Simulation summary

Task: estimate the MACE-MPA-0+D3(BJ) (machine-learned potential) result for the strontium copper oxide SrCu2O2 (I41/amd) (+2.25% axial strain in the [110] direction).
Answer: ΔE vs. the undeformed cell 1.243 meV per atom and σ_uniaxial (tensile > 0) 1.222 GPa

Task: estimate the PBEsol result for B7N3P3As (Imm2) (+2.4% axial strain in the [001] direction).
Answer: ΔE vs. the undeformed cell 6.315 meV per atom and σ_uniaxial (tensile > 0) 9.438 GPa

Q: What does PET-OMat-S (machine-learned potential) give for CdTe (cadmium telluride) (P42/mnm) ([001], [110] shear strain component = +3.38%)?
A: The ΔE vs. the undeformed cell is 1.237 meV per atom and the shearing stress is 0.312 GPa.

Q: What does PET-MAD-S 1.6+D3(BJ) (machine-learned potential) give for ZnSe (zinc selenide) (P63mc) (-2.4% [11-20] uniaxial strain, lateral dimensions fixed)?
A: The ΔE vs. the undeformed cell is 4.537 meV per atom and the σ_uniaxial (tensile > 0) is -2.740 GPa.

Q: What does PBEsol give for CuBi2S3F (P21/m) (-1% uniaxial strain along [010])?
A: The ΔE vs. the undeformed cell is 0.268 meV per atom and the σ_uniaxial (tensile > 0) is -0.327 GPa.

Task: estimate the PET-OMat-S (machine-learned potential) result for the iridium cobalt palladium silicide Ir2CoPdSi2 (P3m1) (biaxial ε∥ = -3%, (0001) plane).
Answer: ΔE vs. the undeformed cell 27.72 meV per atom and half-trace of the in-plane stress tensor (compression negative) -10.86 GPa

Q: What does r2SCAN give for intermetallic MoPt4 (I4/m) (biaxial ε∥ = +2.4%, (001) plane) (remark: doubtful)?
A: The ΔE vs. the undeformed cell is 18.37 meV per atom.

Q: What does rev-vdW-DF2 give for SnSSe (P63mc) (biaxial ε∥ = +1%, (0001) plane)?
A: The ΔE vs. the undeformed cell is 1.839 meV per atom and the half-trace of the in-plane stress tensor (compression negative) is 1.210 GPa.

Q: What does MACE-MPA-0+D3(BJ) (machine-learned potential) give for Sb2Se2Te (R-3m) (+2% axial strain in the [11-20] direction)?
A: The ΔE vs. the undeformed cell is 1.289 meV per atom and the σ_uniaxial (tensile > 0) is 0.739 GPa.

Q: What does SevenNet-l3i5 (machine-learned potential) give for YAlCO (R-3m) (-0.8% uniaxial strain along [11-20])?
A: The ΔE vs. the undeformed cell is 0.634 meV per atom and the σ_uniaxial (tensile > 0) is -1.884 GPa.

Q: What does r2SCAN give for GaAl3P2As2 (Amm2) (-1.6% biaxial strain in the (010) plane)?
A: The ΔE vs. the undeformed cell is 6.151 meV per atom and the half-trace of the in-plane stress tensor (compression negative) is -2.882 GPa.

Q: What does SevenNet-0 (machine-learned potential) give for Ba2InP2 (Cmc21) (+1% biaxial strain in the (001) plane) (remark: doubtful: it relaxed to a cell whose proportions differ from the given one's by over 8%)?
A: The ΔE vs. the undeformed cell is 1.042 meV per atom and the half-trace of the in-plane stress tensor (compression negative) is 0.460 GPa.

Task: estimate the SCAN+rVV10 result for β-lead dioxide ((110) biaxial strain, ε∥ = +1%, ε⊥ = 0).
Answer: ΔE vs. the undeformed cell 2.514 meV per atom and half-trace of the in-plane stress tensor (compression negative) 3.991 GPa

Task: estimate the r2SCAN result for the strontium scandium oxide Sr2Sc2O5 (P4/mmm) (-2% axial strain in the [100] direction).
Answer: ΔE vs. the undeformed cell 0.370 meV per atom and σ_uniaxial (tensile > 0) -0.430 GPa

Q: What does PET-OMat-S (machine-learned potential) give for rutile VO2 (P42/mnm) (+2.25% shear strain between [110] and [001]) (remark: doubtful: it relaxed to a cell whose proportions differ from the given one's by over 8%)?
A: The ΔE vs. the undeformed cell is 1.813 meV per atom and the shearing stress is 2.536 GPa.

Q: What does CHGNet 0.3.0 (machine-learned potential) give for Y3PdNiCuSi3 (P-6) (biaxial ε∥ = -2.4%, (0001) plane)?
A: The ΔE vs. the undeformed cell is 7.014 meV per atom and the half-trace of the in-plane stress tensor (compression negative) is -2.152 GPa.